{"compound": "ordered Mg0.25Cd0.75O", "space_group": "Pmmm, #47", "system": "lithium at the magnesium position, at the chemical potential limit most favorable to the defect", "method": "r2SCAN with HSE06 band edges", "energy of defect formation with the Fermi level at the gap centre [eV]": 0.29}
{"compound": "MgCd2Te3", "space_group": "Cc, #9", "system": "fluorine at the tellurium position, crystallographic site 4a located at 0.38, 0.42, 0.13", "method": "r2SCAN+rVV10 with HSE06 band edges", "(−/+) thermodynamic transition level above the valence band edge [eV]": 1.39, "(−/+) thermodynamic transition level below the conduction band edge [eV]": 0.76}
{"compound": "ordered Mg0.5Zn0.5Se", "space_group": "Cm, #8", "system": "aluminum at the zinc position, lattice site 2a (0.75 0 0.25), growth environment most favourable for its incorporation", "method": "r2SCAN+rVV10 with HSE06 band edges", "formation energy in the +1 charge state with the Fermi level at the valence band maximum [eV]": -1.86, "formation energy in the 0 charge state with the Fermi level at the valence band maximum [eV]": 1.09, "formation energy in the -1 charge state with the Fermi level at the valence band maximum [eV]": 4.47}
{"compound": "Sb17S27 (001) surface", "space_group": "P1, #1", "system": "2 S (out of 3 S) termination above 3 Sb and, on the other side, S (out of 3 S) termination above Sb", "method": "r2SCAN+rVV10", "average surface energy [J m⁻²]": 0.28, "directionally averaged mean tensile surface stress f [N/m]": -0.1}